First-principles data

ωB97M-V//ωB97X-D3(BJ) run on gas-phase dissociative electron attachment e⁻ + Nb(NtBu)(OH) → Nb(NtBu)⁻ + OH (remark: not checked against measurements; a ground state's spin is unsure) finished: thermochemical threshold energy at 0 K = 3.95 eV
B2GP-PLYP-D3(BJ)//ωB97X-D3(BJ) run on gas-phase dissociative electron attachment e⁻ + Hdmap → CH3CH(CH2)OH⁻ + NMe2, parent molecule: 1-dimethylamino-2-propanol (remark: not checked against measurements) finished: thermochemical threshold energy at 0 K = 2.81 eV
r²SCAN-D4//ωB97X-D3(BJ) run on gas-phase dissociative electron attachment e⁻ + SnCl2(NEt2) → SnCl2⁻ + NEt2 (remark: not checked against measurements) finished: thermochemical threshold energy at 0 K = -0.58 eV
CCSD(T)//ωB97X-D3(BJ) run on GeOBr + Br⁺ + 2e⁻ channel in the electron ionization of gas-phase GeOBr2 (remark: not checked against measurements) finished: thermochemical threshold energy at 0 K = 14.44 eV
PBE0-D3(BJ)//ωB97X-D3(BJ) run on reaction RuCl(NH2)(g) + e⁻ → RuCl(g) + NH2⁺(g) + 2e⁻ (remark: not checked against measurements) finished: thermochemical threshold energy at 0 K = 14.15 eV
r²SCAN-D4//ωB97X-D3(BJ) run on the gas-phase dissociative ionization e⁻ + RuH2(CO)2 → RuH(CO)2 + H⁺ + 2 e⁻ (remark: not checked against measurements) finished: thermochemical threshold energy at 0 K = 16.55 eV
B2GP-PLYP-D3(BJ)//ωB97X-D3(BJ) run on process e⁻ + CoI(CO) → CoI⁻ + CO (DEA, gas phase) (remark: not checked against measurements; a ground state's spin is unsure) finished: thermochemical threshold energy at 0 K = 0.91 eV
ωB97M-V//ωB97X-D3(BJ) run on gas-phase dissociative ionization e⁻ + iPr-amd → (CH3)2CHNCNCH(CH3)2 + CH3⁺ + 2 e⁻, parent molecule: the neutral radical of the N,N'-diisopropylacetamidinato ligand (remark: not checked against measurements) finished: thermochemical threshold energy at 0 K = 10.82 eV
B2GP-PLYP-D3(BJ)//ωB97X-D3(BJ) run on the gas-phase dissociative electron attachment e⁻ + PH2I → PH2⁻ + I (remark: not checked against measurements) finished: thermochemical threshold energy at 0 K = 0.96 eV
PBE0-D3(BJ)//ωB97X-D3(BJ) run on gas-phase dissociative ionization e⁻ + InMe(PH3) → InMe⁺ + PH3 + 2 e⁻ (remark: not checked against measurements) finished: thermochemical threshold energy at 0 K = 7.46 eV
B2GP-PLYP-D3(BJ)//ωB97X-D3(BJ) run on gas-phase dissociative electron attachment e⁻ + Hf(OMe)4(NHMe2) → Hf(OMe)3(NHMe2) + OCH3⁻ (remark: not checked against measurements) finished: thermochemical threshold energy at 0 K = 3.72 eV
r²SCAN-D4//ωB97X-D3(BJ) run on V(OH)2⁺ + OH⁻ channel in the electron-impact ion-pair dissociation of gas-phase V(OH)3 (remark: not checked against measurements) finished: thermochemical threshold energy at 0 K = 10.12 eV